HSE06 on r2SCAN geometries gives crystalline BAs (F-43m) containing 3.12 Si_B impurities per hundred B sites (1.1×10²¹ cm⁻³) (neutral dopants in a periodic supercell, undoped r2SCAN lattice parameters, without SOC) (remark: this method missed its lab check) a Fermi energy measured from the top of the valence band of 2.027 eV, an optical (conductivity) effective mass of electrons of 0.371 m₀ and an unscreened free-carrier plasma energy of 2.06 eV.
LAK on r2SCAN geometries gives crystalline GaSb (F-43m) containing 6.25 Ge_Ga impurities per hundred Ga sites (1.1×10²¹ cm⁻³) (without spin-orbit coupling, r2SCAN+rVV10 cell size and shape kept as before doping, periodically spaced neutral dopants) (remark: the same calculation in HSE06 missed its lab check; the Fermi level is uncertain; the sampled k-points may miss some valleys) a Fermi energy measured from the top of the valence band of 1.115 eV and a blue shift of the absorption edge of 0.409 eV.
TASK on r2SCAN geometries predicts that selenium-doped InSb (F-43m) with a dopant concentration of 4.5×10²⁰ atoms/cm³ (3.12% of the antimony replaced) (without spin-orbit coupling, r2SCAN+rVV10 cell size and shape kept as before doping, periodically spaced neutral dopants) (remark: the same calculation in HSE06 missed its lab check; the Fermi level is uncertain; the sampled k-points may miss some valleys) has a Fermi energy measured from the top of the valence band of 1.363 eV and a blue shift of the absorption edge of 1.055 eV.
TASK on r2SCAN geometries gives Br-doped wurtzite CdS (P6₃mc) with Br on 2.78% of the S sites (5.5×10²⁰ cm⁻³) (without spin-orbit coupling, r2SCAN+rVV10 cell size and shape kept as before doping, periodically spaced neutral dopants) (remark: the same calculation in HSE06 missed its lab check) a Fermi energy measured from the top of the valence band of 3.549 eV, a blue shift of the absorption edge of 0.910 eV, an optical (conductivity) effective mass of electrons of 0.398 m₀ and an unscreened free-carrier plasma energy of 1.39 eV.